| formula | case | functional | shortest distance from the molecule's H to an inhibitor's H [Å] | height of the precursor's Hf above the undisturbed layer's top heavy atom [Å] | net Bader charge of the adsorbed molecule [e] |
|---|---|---|---|---|---|
| bare Ru(0001) | dichlorobis(cyclopentadienyl)hafnium adsorbed on a full inhibitor layer of (dimethylamino)trimethylsilane (bound by SiMe3(NMe2) → SiC5H14N* + ½ H2; 1.9 per nm²), 1.57 nm² cell | r2SCAN+rVV10 | 2.16 | 2.8 | -0.01 |